Computed values

When orthorhombic Al2 Nb1 Se8 Ta1 (Immm) is calculated with DFT (LDA), the mean atomic volume is 22.0 A^3/atom.
We ran revTPSS on tetragonal Al2 Mo1 Rh1 Ru2 (P4mm) and found that its mean atomic volume is 13.6 A^3/atom.
We ran DFT-r2SCAN on orthorhombic Cd2 Mg1 Se1 Te2 (Imm2) and found that its mean atomic volume is 32.3 A^3/atom.
When monoclinic Ba2 Ge1 Pb1 (C2) is calculated with DFT-HSE06, the mean atomic volume is 37.6 A^3/atom.